According to r²SCAN ΔSCF, Sr on Hf's site next to a vacancy of O in monoclinic HfO2 [P21/c] (charge 0, on the O site with 3 Hf at 2.04 to 2.14 Å, atom: Sr with 7 O at 2.27 to 3.09 Å, part of the defect) (remark: such values missed their lab check, which had only other elements) has a Sr 3d XPS chemical shift vs. Sr on the Hf site (q = -2) of 1.51 eV, an initial-state contribution to the Sr 3d core-level shift relative to substitutional Sr on the Hf site in charge state -2 of 1.48 eV and a final-state screening term in ΔEB(Sr 3d) relative to Sr_Hf(q = -2) of 0.03 eV.